First-principles data

bare Cu(111), ordered monolayer of the thiol C4H10S (R-SH → RS* + ½ H2, R = butyl), 5.21 molecules per nm², 2 per cell
functional: rev-vdW-DF2
remark: this kind of calculation missed its lab check; without the metal adatoms that real thiolates bind; such changes were mostly too negative
coating-induced work function change: -1.46 eV

bare m-HfO2(-111) surface, ordered monolayer of the phosphonic acid C10H6F17O3P (R-PO(OH)2 → RPO3H* + H*, R = 1H,1H,2H,2H-perfluorodecyl, H* on a surface anion), molecules packed at 2.29 per nm², 1 to a cell
functional: r2SCAN+rVV10 on rev-vdW-DF2 geometries
remark: this kind of calculation missed its lab check; such changes were mostly too negative; protons moved, so the layer isn't quite the equation's product
work function change upon coating (vacuum level shift, no band bending): 0.03 eV

bare (0001) surface of α-Al2O3, ordered monolayer of the thiol C10H5F17S (R-SH → RS* + H*, R = 1H,1H,2H,2H-perfluorodecyl, H* on a surface anion), molecules packed at 2.04 per nm², 2 to a cell
functional: BEEF-vdW on rev-vdW-DF2 geometries
remark: this kind of calculation missed its lab check; such changes were mostly too negative; a surface atom has sunk, which raises the work function, and another form may be as low
work function change upon coating (vacuum level shift, no band bending): 0.62 eV

bare W(110), ordered monolayer of the thiol C10H5F17S (R-SH → RS* + ½ H2, R = 1H,1H,2H,2H-perfluorodecyl), 2.83 molecules per nm², 1 per cell
functional: optB88-vdW on rev-vdW-DF2 geometries
remark: this kind of calculation missed its lab check; such changes were mostly too negative; noisy by about 0.05 eV
coating-induced work function change: -0.07 eV

bare Mo(110), ordered monolayer of the thiol C8H18S (R-SH → RS* + ½ H2, R = octyl), 4.77 molecules per nm², 1 per cell
functional: BEEF-vdW on rev-vdW-DF2 geometries
remark: this kind of calculation missed its lab check; such changes were mostly too negative
coating-induced work function change: -1.90 eV